First-principles data

* metallic rhodium (space group No. 225), brittle cleavage on a (111) plane containing an interstitial hydrogen layer, 4.0 H per nm² or 1 per 4 primitive cells of the plane, neutral cell, cut between atomic planes 2.19 Å apart, with H in the crystal before cleaving: r2SCAN (remark: r2SCAN probably overstates the clean faces' magnetism; estimated from the stress that remains) sheet-normal dilatation 0.04 Å
* Ir (space group Fm-3m), cleavage through a sheet of interstitial B in the (111) plane, 3.91 B per nm² or 1 per 4 primitive cells of the plane, neutral cell, cut between atomic planes 2.22 Å apart, with B in the crystal before cleaving: r2SCAN (remark: estimated from the stress that remains) sheet-normal dilatation 0.21 Å
* aluminium (space group No. 225), (111) cleavage through a layer of substitutional Y on Al sites, 3.63 Y per nm² or 1 per 4 primitive cells of the plane, neutral cell, cut between atomic planes 2.30 Å apart, with Y in the crystal before cleaving: r2SCAN (remark: estimated from the stress that remains) sheet-normal dilatation 0.37 Å